First-principles data

C2F6Se (P21/m), at 4.5 GPa; HSE06+D3 (remark: doubtful: two programs disagree under rev-vdW-DF2); volume change -20.30 %
Ta5AgIn4 (No. 123), at 8 GPa; DFT (r2SCAN); volume change -4.628 %
PdNi4Cu4In3 (P3m1), at 3 GPa; DFT (r2SCAN); volume change -1.910 %
TiMo5Ge2 (P-4m2), at 12 GPa; DFT (r2SCAN); volume change -4.540 %
Pd2Au3AgIn3 (No. 189), at 2.5 GPa; DFT (r2SCAN); volume change -1.970 %
1T-NbS2 (No. 164), at 1 GPa; r2SCAN+D3(BJ); volume change -2.278 %
AgZn2GaO4 (I-42m), at 4 GPa; hybrid DFT (HSE06); volume change -2.882 %
rhombohedral S (R-3), at 0.5 GPa; HSE06+D3; volume change -6.591 %
Hf6CoGa2 (No. 189), at 16 GPa; DFT (r2SCAN); volume change -9.780 %
C2H4FNS (No. 2), at 2 GPa; HSE06+D3; volume change -13.18 %
HfV2WO10 (No. 75), at 5 GPa; DFT (r2SCAN); volume change -9.086 %
Hf2Ta2S5Se3 (P3m1), at 6 GPa; r2SCAN+D3(BJ); volume change -10.37 %